ordered Ga₀.₆₂₅Al₀.₃₇₅P (space group Cm, #8), v(P)× center (site 5 of 8), 32-atom host supercell, chemical potentials taken from the elemental phases / r2SCAN / E_f 3.64 eV
GaInTe₃ (space group P1, #1) / r2SCAN / a-axis lattice constant 6.258 Å / lattice constant b 7.531 Å / cell length c 8.610 Å
Ir₂Ti₂La (space group I4/mmm, #139) / r2SCAN / a-axis lattice constant 4.300 Å / cell length c 10.84 Å
ZrScTe (space group P4/nmm, #129), Hf(Sc) center, substitution level 1/8 / r2SCAN / density of states N(E) averaged over approximately EF ± 0.4 eV 0.643 states/eV per atom
Sn₄CuAuNi₂(101̄0) (space group P3̄m1, #164), 3.5 Å thick / GAM (remark: doubtful: it includes the strain energy of another functional's geometry) / γ_surf 0.57 J/m^2
GaScSi₂O₇ (space group C2, #5) / r2SCAN / compression modulus 179 GPa
Rh₂MoZr₃ (space group P4/mmm, #123), v(Rh)× center, 24-atom host supercell, chemical potentials taken from the elemental phases / SCAN (remark: doubtful: it includes the strain energy of another functional's geometry) / E_f 2.75 eV
Ti₃NbHfC₅ (space group R3m, #160), Hᵢ× center, 40-atom host supercell, chemical potentials taken from the elemental phases / MACE-MPA-0 (machine-learned potential) / E_f 0.65 eV
uranium trioxide(100) (space group P2₁2₁2₁, #19), 7.8 Å thick / r2SCAN / VBM depth below vacuum 7.62 eV
Zn₂HgS₃(110) (space group P2₁, #4), 11.4 Å thick / HSE06 / VBM depth below vacuum 6.56 eV
Hf4IrAuSi4 (space group P4/m) / rMS-RPBEl / reflectance at 589 nm 48.95 % / real part of the complex refractive index at 589 nm 3.631 / optical constant k at λ = 589 nm 2.646 / real part of the complex refractive index at 193 nm 2.150 / optical constant k at λ = 193 nm 2.541
tungsten tetrachloride (space group C2/m, #12), Te(Cl) center (site 1 of 3), substitution level 1/24 / r2SCAN+rVV10 / total spin moment per cell 1 Bohr magnetons / largest local spin magnetic moment μ_spin 0.265 Bohr magnetons